Calculated properties

* BiCuAuIn in P3m1, neutral In antisite on the Bi site, 36-atom cell: HSE06 D(E) averaged from about 0.4 eV below to about 0.4 eV above E$_{F}$ 0.311 states/eV per atom
* Nb$_{5}$Se$_{4}$ in I4/m, N dopant on a Se site, 1 in 12: HSE06 (remark: doubtful: the cell isn't fully relaxed) D(E) averaged from about 0.4 eV below to about 0.4 eV above E$_{F}$ 0.383 states/eV per atom
* ZnSc$_{6}$Sb$_{2}$ in P$\bar{6}$2m, neutral missing Sb atom, 27-atom cell: MS-B86bl D(E) averaged from about 0.4 eV below to about 0.4 eV above E$_{F}$ 1.262 states/eV per atom
* Ga$_{4}$CuPd$_{3}$Y$_{2}$ in P$\bar{4}$m2: BEEF-vdW D(E) averaged from about 0.4 eV below to about 0.4 eV above E$_{F}$ 0.569 states/eV per atom
* B2 InPd, Sc dopant on an In site, 1 in 16: r2SCAN+SOC D(E) averaged from about 0.4 eV below to about 0.4 eV above E$_{F}$ 0.352 states/eV per atom
* Al$_{2}$PtHf$_{6}$ in P$\bar{6}$2m, neutral H interstitial, 27-atom cell: PBEsol D(E) averaged from about 0.4 eV below to about 0.4 eV above E$_{F}$ 0.763 states/eV per atom
* Co$_{2}$La$_{4}$Mg$_{3}$ in P2/m: r2SCAN+SOC D(E) averaged from about 0.4 eV below to about 0.4 eV above E$_{F}$ 0.874 states/eV per atom
* TiNb$_{2}$Ta$_{3}$C$_{6}$ in P$\bar{1}$, neutral missing C atom (next to 3 Nb and 3 Ta), 24-atom cell: OFR2 D(E) averaged from about 0.4 eV below to about 0.4 eV above E$_{F}$ 0.341 states/eV per atom
* Ca2RhPt3Si4 in C222, Zn substituting for Si (site 3 of 3), 1 in 12: HISS D(E) averaged from about 0.4 eV below to about 0.4 eV above E$_{F}$ 0.279 states/eV per atom
* Mo$_{2}$W$_{3}$Ge$_{2}$Si$_{8}$ in C2/m: OFR2 D(E) averaged from about 0.4 eV below to about 0.4 eV above E$_{F}$ 0.134 states/eV per atom
* Co$_{5}$Nb in C2/c, Ru dopant on a Co site (next to 10 Co and 2 Nb), 1 in 30: PBEsol D(E) averaged from about 0.4 eV below to about 0.4 eV above E$_{F}$ 1.255 states/eV per atom, spin polarisation in the vicinity of the Fermi level -31.36 %, net magnetic moment of the simulation cell (spin only) 29.19 μ_B, maximum local spin moment 1.171 μ_B
* Zn$_{5}$Ag$_{7}$Sr in C2: SOGGA D(E) averaged from about 0.4 eV below to about 0.4 eV above E$_{F}$ 0.344 states/eV per atom